DFT results

Compound; Symmetry; Case; Theory; Remark; Result
tetragonal MoSi2C3; No. 119; -; MS1; -; formation enthalpy 0.31 eV atom⁻¹
trigonal SnCaF6; No. 149; at 8 GPa; r2SCAN; -; relative volume variation -15.10 %
rhombohedral Rb2O; No. 166; -; PBE0; doubtful: it includes the strain energy of another functional's geometry; relative energy vs. the Fm-3m polymorph 20.62 meV atom⁻¹
Sc2Ru3Al; Cmmm; -; r2SCAN; -; "DOS within ~0.2 eV of EF 0.825 states/eV per atom; intraband plasma frequency ωp (isotropic average) 5.609 eV; direction-averaged ρλ 8.454 10⁻¹⁶ Ω m²"
rhombohedral HgPb4Se2Te3; No. 160; -; r2SCAN+rVV10; -; formation enthalpy -0.45 eV atom⁻¹
rhombohedral Mg4Cd3S6Se; No. 160; -; PET-MAD-S 1.6 (machine-learned potential); -; volume 24.3 Å³/atom
AgCuF6; R-3; -; HSE06; -; formation enthalpy -1.19 eV atom⁻¹
monoclinic Ga2In3Sc3N8; No. 10; +2.4% biaxial strain in the (010) plane, other dimensions held; r2SCAN; -; "mean nearest-neighbor separation 2.233 Å; smallest first-neighbour distance of scandium 2.230 Å; longest Sc bond length in the first coordination shell 2.341 Å"